Calculated properties

| Formula | Symmetry | Case | Method | Remark | Result |
|---|---|---|---|---|---|
| D019 Fe3Ge | P63/mmc | (10-11) surface, 6.0 Å film | DFT (PBEsol) | - | density of states within about 0.2 eV of the Fermi level 1.048 states/eV per atom; spin polarisation near the Fermi level -26.51 %; largest spin moment on one atom 2.427 μB |
| Ag2CuAl | P4mm | (110) surface, 4.3 Å film | r2SCAN meta-GGA | - | density of states within about 0.2 eV of the Fermi level 0.509 states/eV per atom |
| HP2-SiS2 | P21/c | Bi substituting for Si (site 1 of 3), 1 in 12 | r2SCAN meta-GGA | - | lattice constant a 7.513 Å; lattice constant b 7.545 Å; lattice constant c 15.30 Å; mean distance from the doped site to its 4 nearest neighbours 2.613 Å; change in volume per atom 3.896 % |
| Sc<sub>2</sub>HfZr<sub>2</sub>Co<sub>2</sub> | P1, No. 1 | - | HSE06 hybrid DFT | doubtful: it includes the strain energy of another functional's geometry | energy of mixing from Sc2Zr3Co2 and Sc2Hf3Co2 in the C2/m structure 0.892 meV/atom |
| Pt<sub>2</sub>In<sub>3</sub> | C2/m, No. 12 | - | mTASK | - | density of states within about 0.4 eV of the Fermi level 0.198 states/eV per atom |
| Hf4C3O | Cmmm | Si substituting for C (site 1 of 2), 1 in 12 | r2SCAN meta-GGA | - | lattice constant a 6.608 Å; lattice constant b 9.311 Å; lattice constant c 3.303 Å; mean distance from the doped site to its 6 nearest neighbours 2.433 Å; change in volume per atom 3.165 % |
| Cu<sub>4</sub>In<sub>2</sub>SnBi | Pmm2, No. 25 | - | DFT (PBEsol) | - | longitudinal speed of sound in a polycrystal 3.881 km/s; transverse speed of sound in a polycrystal 1.997 km/s; elastic Debye temperature 250.7 K |
| La<sub>3</sub>AlO | Pm-3m, No. 221 | - | r2SCAN meta-GGA | - | density of states within about 0.4 eV of the Fermi level 0.653 states/eV per atom; shear modulus (Hill average) 41.89 GPa; Young's modulus (Hill average) 105.0 GPa; elastic constant C11 133.8 GPa; elastic constant C12 39.42 GPa; elastic constant C44 38.70 GPa |
| Cu2Sb-type MnAlGe | - | Ni replacing Ge (Ni<sub>Ge</sub>), 12.5% Ni | MS-B86bl | - | density of states within about 0.4 eV of the Fermi level 0.333 states/eV per atom; spin polarisation near the Fermi level -9.66 %; net spin moment of the cell 16.13 μB; largest spin moment on one atom 2.149 μB |
| ZrPS (100) surface | P4/nmm, No. 129 | 7.1 Å film | mBEEF | - | electron affinity 4.61 eV |
| SC16 GaAs | Pa-3 | Fe substituting for Ga, 1 in 16 | DFT (PBEsol) | doubtful: the moment doesn't fit the electron count, so bands are partly filled on this k-mesh | net spin moment of the cell 3.339 μB; largest spin moment on one atom 2.633 μB |
| Hf<sub>3</sub>Mn<sub>2</sub>Ir | P4/mmm, No. 123 | Cr replacing Mn (Cr<sub>Mn</sub>), 1 in 8 | PET-OMat-S (machine-learned potential) | - | substitution energy 0.71 eV |
| Fe<sub>5</sub>Pt<sub>2</sub>PdNi<sub>2</sub> (110) surface | Pmmm, No. 47 | 4.3 Å film | DFT (PBEsol) | - | surface energy 2.13 J/m2 |
| Ca5PdAu4 | P4/mmm | (110) surface, 10.0 Å film | HSE06 hybrid DFT | doubtful: it includes the strain energy of another functional's geometry | surface energy 0.62 J/m2 |
| Hf3NbN4 | R-3m | (11-20) surface, 6.3 Å film | r2SCAN+rVV10 | - | surface energy 3.04 J/m2 |
| TaW<sub>2</sub>MoN<sub>4</sub> (11-20) surface | P-6m2, No. 187 | 7.1 Å film | vdW-DF2 | - | work function 4.70 eV |
| Ti<sub>2</sub>Ni<sub>2</sub>GeSi | Pmc2<sub>1</sub>, No. 26 | - | DFT (PBEsol) | - | lowest optical phonon at the zone centre (negative if imaginary) 134.0 cm⁻¹ |
| PdNi4 | - | (110) film, about 8 Å thick ({210} on the underlying cubic axes) | r2SCAN meta-GGA | - | work function 4.37 eV |
| TlCNS (010) surface | Pbcm, No. 57 | 10.0 Å film | TM | doubtful: it includes the strain energy of another functional's geometry | surface energy 0.22 J/m2 |
| MgLaPd<sub>2</sub>Zn (100) surface | I-4m2, No. 119 | 6.0 Å film | r2SCAN+SOC | doubtful: it includes the strain energy of another functional's geometry | surface energy 1.13 J/m2 |
| Y6In2NO | Fm-3m | neutral Y vacancy, 40-atom cell | HSE06 hybrid DFT | - | density of states within about 0.4 eV of the Fermi level 0.425 states/eV per atom |
| AlGeP | P3m1 | - | TM | doubtful: it includes the strain energy of another functional's geometry | energy of formation -0.29 eV/atom |
| Sr<sub>3</sub>CaZr<sub>4</sub>O<sub>12</sub> | P-42m, No. 111 | - | TPSS | doubtful: it includes the strain energy of another functional's geometry | energy of mixing from SrZrO3 and CaZrO3 in the I4/mcm structure 2.445 meV/atom |
| PtAg<sub>2</sub>Cu<sub>3</sub> | R3m, No. 160 | - | DFT (PBEsol) | - | elastic constant C33 263.3 GPa; elastic constant C44 40.11 GPa; Poisson's ratio (Hill average) 0.344; longitudinal speed of sound in a polycrystal 4.474 km/s; transverse speed of sound in a polycrystal 2.182 km/s; elastic Debye temperature 303.6 K |